Simulation summary

| crystal | space group | functional | transverse elastic wave velocity in the polycrystal [km s⁻¹] | Debye temperature ΘD from the average sound velocity [K] |
|---|---|---|---|---|
| trigonal RbKNaRhH₆ | P3m1, No. 156 | PBEsol | 1.903 | 244.3 |
| rhombohedral Pb₂Se₃S | R3̄m, No. 166 | PET-OMat-S (machine-learned potential) | 1.394 | 150.3 |
| monoclinic TaNb₃Au | Cm, No. 8 | MACE-MPA-0 (machine-learned potential) | 2.071 | 264.6 |
| orthorhombic NbAu | Cmme, No. 67 | PBEsol | 1.604 | 209.9 |
| orthorhombic K₂AuBr₃Cl | Amm2, No. 38 | PBEsol | 1.295 | 135.2 |
| CsKAg2ZrS4 | P2 | PBEsol | 1.540 | 171.6 |
| Y2ScInN4 | Pmmm | PBEsol | 4.390 | 612.4 |
| orthorhombic Lu₂Mn₃NiGe₄ | C222, No. 21 | SevenNet-0 (machine-learned potential) | 1.843 | 244.5 |
| TeSe | C2 | PET-OMAD-S (machine-learned potential) | 1.983 | 214.6 |
| orthorhombic Nb₂Pd₃Pt₃ | C222, No. 21 | PET-MAD-S 1.6 (machine-learned potential) | 2.343 | 313.4 |
| In4NSb2As | Cm | MACE-MPA-0 (machine-learned potential) | 1.808 | 198.3 |
| orthorhombic Y₄Se₃S₃ | Pmc2₁, No. 26 | PBEsol | 2.658 | 313.6 |